When CaHg₂CdF₈ [I4̄m2] is calculated with DFT-HSE06, the calculated VBM–CBM gap is 4.07 eV.
When TiPt₂Zn₃ [C2/m] is calculated with DFT-r2SCAN, the calculated VBM–CBM gap is 0.00 eV.
When heptascandium decachloride [C2/m] is calculated with DFT-r2SCAN, the calculated VBM–CBM gap is 0.20 eV.
We ran GW (G0W0@r2SCAN) on KNdS₂ [R3̄m] (remark: 4f levels left out) and found that its calculated VBM–CBM gap is 3.91 eV.
We ran DFT-HSE06 on Ca₂ZnSb₂ [Cmc2₁] and found that its calculated VBM–CBM gap is 0.68 eV.
When FrIrCl₆ [R3̄m] is calculated with DFT-HSE06, the calculated VBM–CBM gap is 0.51 eV.
We ran DFT-r2SCAN on CuPd2O4 [Fd-3m] and found that its calculated VBM–CBM gap is 0.00 eV.
When InI₂Br [P1̄] is calculated with DFT-HSE06, the calculated VBM–CBM gap is 2.69 eV.